In4PAs3 in R3m, rhombohedral
functional: GFN1-xTB (tight binding)
elastic constant C44: 13.19 GPa
Poisson's ratio (Hill average): 0.372
Vickers hardness (empirical estimate): 2.370 GPa
longitudinal speed of sound in a polycrystal: 3.787 km/s
transverse speed of sound in a polycrystal: 1.711 km/s
elastic Debye temperature: 189.9 K

AgNaClBr in R3m, rhombohedral
functional: DFT-PBEsol
hole mass (harmonic mean over directions): 1.101 m_e

Ta4NbHfC4 in C2/m
functional: PET-OMat-S (machine-learned potential)
formation energy: -0.7 eV per atom

VTiO4 in I-4m2, tetragonal, initialized in the F222 phase
functional: WC
net magnetic moment: 0.2 μB per atom